Compound; Space group; Method; Remark; E_f [eV per atom]
BaSrH₃Br; No. 12; r²SCAN; -; -1.17
As₂TlO₄F; No. 12; SevenNet-0 (machine-learned potential); doubtful: it relaxed to a cell whose proportions differ from the given one's by over 8%; -1.05
LiBaP; P63/mmc; PBEsol+D3; -; -1.04
strontium pyrovanadate (Sr₂V₂O₇); No. 12; r²SCAN; -; -3.01